DFT results

Formula  Space group  Case  Functional  Remark  Result
SrPd2Pt3 intermetallic  P6/mmm, hexagonal  compare: mixture  BEEF-vdW against the same mixture relaxed again  -  BEEF-vdW energy relative to the mixture of competing phases -13 meV atom⁻¹
Si2BP  I-42d  -  hybrid DFT (HSE06)  -  calculated band gap 0.94 eV
yttrium copper vanadium oxide (YCu3V4O12)  Im-3, cubic  (211)-oriented surface  DFT (r2SCAN)  -  surface energy σ 1.12 J/m^2
α-bismuth niobate  -  (101)-oriented surface  the study of adsorption in HSE06 (starting from r2SCAN's structures)  -  CO adsorption energy (HSE06) -0.24 eV
Sr4Au3Zn intermetallic  Pmm2, orthorhombic  (010)-oriented surface, slab: large  BEEF-vdW, on RPBE's structures  -  ΔE_COOH* (BEEF-vdW) -1.43 eV; ΔE_HCOO* (BEEF-vdW) -3.20 eV; ΔΔE_ads(COOH − HCOO) calculated with BEEF-vdW 1.77 eV
orthorhombic perovskite lanthanum gallate  -  -  derived from a search for surface states (r2SCAN)  may differ on a face or cut of like energy  semilocal E_g(surface)/E_g(bulk) 76 %
hafnium tungsten boride (HfW15B16)  C2, monoclinic  -  DFT (r2SCAN)  -  total magnetic moment per atom 0.00 μB per atom
tungsten molybdenum selenide (W3MoSe8)  P-6m2, hexagonal  -  optB86b-vdW  -  density 8.59 g cm⁻³; E_compound − E_competing phases 1 meV atom⁻¹